Formula; Theory; Remark; ΔE_O [eV]
Pt/Rh(111), 250 °C, 100 Pa; PBE; counted from water less hydrogen; 1.92
Os(0001), 25 °C, 100 Pa; PBE; counted from water less hydrogen; -0.06
+2% strained Rh3In/Os(0001) surface at 10000 Pa and 110 °C; RPBE; counted from water less hydrogen; 0.91
Pt(111) at −2% strain, 180 °C, 100 Pa; PBE; counted from water less hydrogen; 1.36
Pt3Ru overlayer on Rh(111) (250 °C, 100 Pa); PBE; counted from water less hydrogen; 1.17